Simulation summary

At the DFT (r2SCAN) level, Fe₂Ir₂Mn₂AlGa (P4̄m2) shows a magnetization M of 1.74 μ_B/atom.

According to HSEsol, VCo (Pm3̄m) has a magnetization M of 1.00 μ_B/atom.

At the DFT (PBEsol) level, a (110) slab of CrIrGa₂ (Fm3̄m) (4.3 Å slab) shows a magnetization M of 0.98 μ_B/atom.

According to DFT (r2SCAN), MgMn₅Se₆ (P6̄2m) has a magnetization M of 2.08 μ_B/atom.

At the DFT (PBEsol) level, a (112̄0) slab of FeCo₇ (P6̄m2) (6.1 Å slab) shows a magnetization M of 1.85 μ_B/atom.

At the AM05 level, Ti4Nb4Mo4CoCu3 (P-43m) shows a magnetization M of 0.05 μ_B/atom.

According to DFT (PBEsol), a (010) slab of SrAgCrTe₃ (P2₁/m) (4.2 Å slab) has a magnetization M of 0.50 μ_B/atom.

At the HSE12 level, Ce6Ge3Br4Cl2 (C2/m) shows a magnetization M of 0.40 μ_B/atom.

According to BLYP, Cr₅Al (Cmmm) (remark: doubtful) has a magnetization M of 0.44 μ_B/atom.

At the DFT (r2SCAN) level, a (001) slab of RaCrS₂ (roughly 9 angstroms thick, using the ordered phase's crystallographic axes, outermost sulfur atoms replaced by oxygen) shows a magnetization M of 1.00 μ_B/atom.

According to r²SCAN+D3(BJ), Ti₅Zn₄Al (P4/mmm) has a magnetization M of 0.48 μ_B/atom.

According to DFT (LDA), Mn₂Si₃Ge (Amm2) has a magnetization M of 0.30 μ_B/atom.